First-principles data

| Compound | Space group | Method | Result |
|---|---|---|---|
| In$_{2}$P$_{4}$SnZn | I-42m | r2SCAN+rVV10, with faces that a learned potential relaxed and DFT didn't | formation energy of a 5 nm particle, from slabs that a learned potential relaxed and DFT didn't -0.118 eV per atom |
| Fe$_{3}$MnSi$_{4}$ | R3 | r2SCAN | bulk modulus 210 GPa |